According to GGA-PBEsol, a Se-on-Cl substitution (SeCl) in a sheet of ZrNCl (substituted fraction x = 1/8) has a substitution energy of 2.9 eV. According to GGA-PBEsol, O substituting for C in NbMo2CN2 [P-6m2] (1 in 4) has a substitution energy of -0.2 eV. According to WC, substitutional In (InGe) in hexagonal-diamond Ge (substituted fraction x = 1/36) (remark: doubtful: it includes the strain energy of another functional's geometry) has a substitution energy of 0.7 eV. At the LDA level, Ga substituting for Sn (site 2 of 2) in HfSn3O8 [P2/m] (1 in 6) (remark: doubtful: it includes the strain energy of another functional's geometry) shows a substitution energy of 1.4 eV. At the MACE-MPA-0+D3(BJ) (machine-learned potential) level, Ge substituting for Ga in In2GaAlAs4 [R3m] (1 in 4) shows a substitution energy of 1.1 eV. According to GGA-PBEsol, a Hg-on-Ga substitution (HgGa) (site 2 of 4) in monoclinic Ga4Al2As5N [Pm, #6] (substituted fraction x = 1/8) has a substitution energy of 1.5 eV. According to GGA-PBE, a Ga-on-Re substitution (GaRe) in cubic HgReO3 [Pm-3m, #221] (substituted fraction x = 1/8) (remark: doubtful) has a substitution energy of -0.7 eV. At the GGA-PBEsol level, a La-on-Y substitution (LaY) (20-fold site) in hexagonal YCo4B [P6/mmm, #191] (substituted fraction x = 1/6) shows a substitution energy of 0.5 eV. At the GGA-PBEsol level, Be substituting for B in calcite-type GaBO3 [R-3c] (1 in 8) shows a substitution energy of 2.6 eV. At the GGA-PBEsol level, Ga substituting for Si in SnSiS2Se2 [C2] (under +3% of biaxial strain in the (001) plane ({110} on the underlying tetragonal axes), 1 in 5) shows a substitution energy of 1.2 eV. According to r²SCAN, a C-on-N substitution (CN) in willemite-II Si3N4 [I-43d, #220] (substituted fraction x = 1/16) (remark: doubtful: it includes the strain energy of another functional's geometry) has a substitution energy of 3.2 eV. At the GGA-PBEsol level, Li substituting for Ta (next to 4 Nb and 4 Ta) in Ta3Nb [Fm-3m] (1 in 24) shows a substitution energy of 1.5 eV. At the LDA level, a S-on-Te substitution (STe) in rhombohedral SnGeSeTe [R3m, #160] (substituted fraction x = 1/7) (remark: doubtful: it includes the strain energy of another functional's geometry) shows a substitution energy of -0.4 eV. At the SevenNet-0 (machine-learned potential) level, a Sb-on-Ge substitution (SbGe) (site 6 of 9) in trigonal Ge3Si [P3m1, #156] (substituted fraction x = 1/27) shows a substitution energy of 0.3 eV. At the PET-OMat-S (machine-learned potential) level, In substituting for Al in Nb2AlC MAX phase [P63/mmc] (1 in 8) shows a substitution energy of 0.5 eV. At the PET-OMAD-S (machine-learned potential) level, an Ag-on-Sn substitution (AgSn) in rhombohedral PbSnSTe [R3m, #160] (substituted fraction x = 1/7) shows a substitution energy of 0.8 eV. According to SevenNet-0+D3(BJ) (machine-learned potential), Te substituting for Sb (next to 1 Al and 3 In) in In2Al3Sb2As3 [Cm] (1 in 6) has a substitution energy of -0.4 eV. According to SevenNet-l3i5 (machine-learned potential), Sn substituting for In in ZnCdIn4O8 [I-4m2] (1 in 8) has a substitution energy of 0.1 eV. At the GGA-PBEsol level, a Li-on-Cd substitution (LiCd) in trigonal CdZn2S2Se [P3m1, #156] (substituted fraction x = 1/4) shows a substitution energy of -0.7 eV. According to SevenNet-0 (machine-learned potential), S substituting for N (site 2 of 6) in InAl2N3 [Cm] (1 in 18) has a substitution energy of 1.7 eV. At the GGA-PBEsol level, a N-on-B substitution (NB) in hexagonal HfB2 (biaxial ε∥ = +1.6% on (0001), doping level 1/16) shows a substitution energy of 3.3 eV. At the r²SCAN level, a N-on-C substitution (NC) (site 1 of 2) in rhombohedral Zr5Al2C3 [R-3m, #166] (substituted fraction x = 1/9) shows a substitution energy of -2.0 eV. According to MACE-MPA-0 (machine-learned potential), an O-on-N substitution (ON) (next to 2 In and 4 Sc) in tetragonal ScInN2 [P4/mmm, #123] (substituted fraction x = 1/16) has a substitution energy of -3.2 eV. At the MACE-MPA-0 (machine-learned potential) level, substitutional Pd (PdPt) in hexagonal close-packed Pt (substituted fraction x = 1/36) shows a substitution energy of -0.1 eV.